Within HSE06, As substituting for Sn (next to 2 Ge, 1 Si and 1 Sn) in Sn3Ge3Si2 [Pm] (1 in 12) is found to have an energy of substitution of 0.2 eV.
Substitutional Hg on the Al site (HgAl) in tetragonal Al₂AuZr [P4/mmm, No. 123] (substitution level 1/16) was studied in MACE-MPA-0 (machine-learned potential), where its energy of substitution equals 1.0 eV.
Within r²SCAN-L, the tetragonal Ga₂InSn(101) surface [P4/nmm, No. 129] (12.3 Å slab) is found to have an E_vac − EF of 4.1 eV.
Within MACE-MPA-0 (machine-learned potential), the neutral vanadium self-interstitial in orthorhombic MoNbTe₈V₂ [Pmm2, No. 25] (24-atom supercell, referenced to the pure elements) (remark: doubtful: it includes the strain energy of another functional's geometry) is found to have an E_form of 0.0 eV.
Within PBEsol, Mg5LaY2 [I4/mmm] is found to have an average DOS within approximately ±0.2 eV of the Fermi level of 0.837 states/eV per atom, a G_Hill of 24.70 GPa, a polycrystalline Young's modulus (Hill) of 61.69 GPa, an elastic modulus C11 of 82.16 GPa, an elastic modulus C12 of 5.36 GPa and an elastic modulus C13 of 33.80 GPa.
Within PBEsol, the monoclinic AuLiS₂(100) surface [C2/m, No. 12] (13.4 Å slab) is found to have a γ_surf of 0.2 J m-2.
Substitutional Ge on the As site (GeAs) (next to 3 Au and 6 Ca) in trigonal AsAuCa [P31m, No. 157] (substitution level 1/9) was studied in r²SCAN, where its a equals 7.201 Å, its lattice parameter c equals 4.239 Å, its avg. dopant–NN distance (9 neighbors) equals 2.891 Å and its relative change in volume per atom equals 0.172 %.
Within GFN1-xTB (tight binding), Sn5Si3Ge2 [Cm] is found to have a volume per atom of 28 Å³/atom.
A neutral Ge vacancy (site 3 of 7) in Ge11Si [R3] (48-atom cell, Si-rich) was studied in LDA (remark: doubtful: it includes the strain energy of another functional's geometry), where its E_form equals 2.6 eV.
CsRbC2O2 [Cmcm] was studied in LDA (remark: doubtful: it includes the strain energy of another functional's geometry), where its energy relative to the composition-weighted average of CsCO and RbCO in their I4/mmm forms equals 8.161 meV per atom.
Neutral Nb on the Hf site (NbHf) (site 1 of 2) in orthorhombic Hf₂NbO₈Ti [Cmm2, No. 35] (24 atoms/cell) was studied in PBEsol, where its average DOS within approximately ±0.4 eV of the Fermi level equals 0.387 states/eV per atom, its degree of spin polarisation around EF equals 19.35 %, its net spin magnetisation per cell equals 0.895 μ_B and its maximum site-projected spin moment equals 0.284 μ_B.
Within PBEsol, tetragonal FeNbPd₁₄ [P4/mmm, No. 123] is found to have an average DOS within approximately ±0.4 eV of the Fermi level of 1.051 states/eV per atom, a degree of spin polarisation around EF of -9.25 % and a maximum site-projected spin moment of 3.309 μ_B.
Within r²SCAN, the hexagonal Ni₂PtZn₃Zr₃(10-10) surface [P-62m, No. 189] (6.0 Å slab) is found to have a γ_surf of 2.2 J m-2.
Within LDA, substitutional N on the C site (NC) in hexagonal AlAsC₂Mn₄ [P-6m2, No. 187] (substitution level 1/8) is found to have an average DOS within approximately ±0.4 eV of the Fermi level of 0.643 states/eV per atom, a degree of spin polarisation around EF of -17.83 %, a net spin magnetisation per cell of 26.65 μ_B and a maximum site-projected spin moment of 1.933 μ_B.
the orthorhombic AsBaIn(100) surface [Pnma, No. 62] (7.8 Å slab) was studied in PBEsol (remark: doubtful), where its average DOS within approximately ±0.2 eV of the Fermi level equals 0.421 states/eV per atom.
Within r²SCAN+D3(BJ), substitutional In on the Mo site (InMo) (site 2 of 2) in orthorhombic Mo₂ReS₈Zr [Pmm2, No. 25] (substitution level 1/4) is found to have an energy of substitution of 3.0 eV.
Within r²SCAN, substitutional Bi on the Si site (BiSi) (site 1 of 4) in trigonal ordered Ge₀.₇₅Si₀.₂₅ [P3m1, No. 156] (substitution level 1/12) (remark: doubtful) is found to have a net spin magnetisation per cell of 0.250 μ_B and a maximum site-projected spin moment of 0.026 μ_B.
YIrAl4Si2 [P4/mmm] was studied in HSE06, where its average DOS within approximately ±0.4 eV of the Fermi level equals 0.236 states/eV per atom.
Substitutional Li on the Hg site (LiHg) in zincblende HgSe (doped with 25% lithium) was studied in r²SCAN, where its calculated largest energy gap near the Fermi level equals 0.635 eV and its calculated energy of the lowest unoccupied state relative to the highest occupied state equals 0.000 eV. In experiments on undoped HgSe (F-43m), the band gap is 0.0 eV (zero-gap material).
hexagonal CoIr₃ [P-6m2, No. 187] was studied in HSE06, where its average DOS within approximately ±0.2 eV of the Fermi level equals 0.598 states/eV per atom, its degree of spin polarisation around EF equals 1.51 % and its maximum site-projected spin moment equals 2.365 μ_B.
Within PBEsol, monoclinic Ag₇In₃ [C2/m, No. 12] is found to have a B0 of 99 GPa.
Within HSE12s, the tetragonal Ni₄Rh(110) surface [I4/mmm, No. 139] (3.6 Å slab) (remark: doubtful: the run may have ended in a false, metastable or unconverged electronic or spin state) is found to have an E_vac − EF of 4.3 eV.
Within r²SCAN, the neutral H interstitial (Hᵢ) in triclinic Sc₃Si₅ [P1, No. 1] (32 atoms/cell) is found to have a maximum atomic displacement in the host lattice of 0.131 Å.
the trigonal Nb₂Ta₆Ti(11-20) surface [P-3m1, No. 164] (4.6 Å slab) was studied in HSEsol, where its average DOS within approximately ±0.2 eV of the Fermi level equals 1.109 states/eV per atom.
Within PBEsol+SOC, the fcc Co(111) surface (6.0 Å slab) is found to have an E_vac − EF of 5.2 eV. In the lab, Co (fcc, Fm-3m) shows a work function of 5 eV.
Within BEEF-vdW, rhombohedral GaNTi₂ [R3m, No. 160] is found to have an average DOS within approximately ±0.2 eV of the Fermi level of 0.481 states/eV per atom and a mean carrier speed at the Fermi energy of 3.258 10⁵ m/s.
The (001) surface of Sr8Ag [I4/mmm] (4.4 Å film) was studied in PBEsol, where its E_vac − EF equals 2.7 eV.
The (10-10) surface of Mg5In [R32] (7.9 Å film) was studied in PBEsol, where its average DOS within approximately ±0.2 eV of the Fermi level equals 0.457 states/eV per atom.
orthorhombic Bi₄EuMg₂Sr [Cmcm, No. 63] was studied in MACE-MPA-0 (machine-learned potential), where its polycrystalline transverse sound velocity equals 1.684 km/s and its Debye temperature ΘD from the average sound velocity equals 175.3 K.
trigonal NiSe₂ [P-3m1, No. 164] was studied in TASK, where its average DOS within approximately ±0.2 eV of the Fermi level equals 0.418 states/eV per atom and its mean carrier speed at the Fermi energy equals 5.077 10⁵ m/s.
Substitutional C on the N site (CN) (site 2 of 6) in monoclinic Al₂N₃Sc [Cm, No. 8] (doped with 16.7% carbon) was studied in r²SCAN, where its calculated energy of the lowest unoccupied state relative to the highest occupied state equals 0.000 eV.
A neutral Na vacancy (site 1 of 4) in Na4CoO4 [P-1] (36-atom cell, from the pure elements) was studied in N12 (remark: not the ground state; doubtful: it includes the strain energy of another functional's geometry), where its E_form equals 2.3 eV.